| formula | case | method | remark | calculated doping-induced change in the separation of the host-like conduction and valence band edges [eV] |
|---|---|---|---|---|
| 3C-SiC (F-43m) with Pb on 6.25% of the Si sites (3.0×10²¹ cm⁻³) | periodic array of neutral dopants, at the undoped r2SCAN lattice, no spin-orbit coupling | r2SCAN | the same calculation in HSE06 missed its lab check | 0.077 |
| Zn₂SnO₄ (P₄₁₂₂), with 12.5% of Sn replaced by Ge (1.5 × 10^21 cm^-3) | neutral dopants in a periodic supercell, undoped r2SCAN lattice parameters, without SOC | r2SCAN | the same calculation in HSE06 missed its lab check | -0.026 |
| C-substituted BAs (F-43m, 1.56% C occupancy on the B site, 5.7×10²⁰ cm⁻³) | neutral dopants in a periodic supercell, undoped r2SCAN lattice parameters, without SOC | LAK on r2SCAN geometries | the same calculation in HSE06 missed its lab check; its carriers are neither clearly free nor bound | -0.051 |
| InAlP2 (P-4m2) with Ge on 12.5% of the Al sites (1.4×10²¹ cm⁻³) | ordered alloy, periodic array of neutral dopants, at the undoped r2SCAN lattice, no spin-orbit coupling | r2SCAN | not checked against measurements | -0.009 |
| Zn₂SnO₄ (P₄₁₂₂), with 12.5% of Sn replaced by Hf (1.5 × 10^21 cm^-3) | neutral dopants in a periodic supercell, undoped r2SCAN lattice parameters, without SOC | HSE06 on r2SCAN geometries | this method missed its lab check | 0.158 |
| InAlP₂ (space group P-4m2) with 12.5% of the Al atoms replaced by Si (1.4×10²¹ cm⁻³) | ordered alloy, neutral dopants in a periodic supercell, undoped r2SCAN lattice parameters, without SOC | LAK on r2SCAN geometries | the same calculation in HSE06 missed its lab check | -0.038 |
| rhombohedral (R3m) InGaZnO₄ in which 6.25% of the Ga is replaced by Lu ([Lu] = 7.7×10²⁰ cm⁻³) | layered Ga/Zn ordering, periodically repeated neutral impurities, r2SCAN lattice of the pure host crystal, spin-orbit coupling not included | r2SCAN | the same calculation in HSE06 missed its lab check | 0.062 |
| InSb (F-43m) with Ge on 1.56% of the Sb sites (2.3×10²⁰ cm⁻³) | periodic array of neutral dopants, at the undoped r2SCAN+rVV10 lattice, no spin-orbit coupling | LAK on r2SCAN geometries | the same calculation in HSE06 missed its lab check | -0.021 |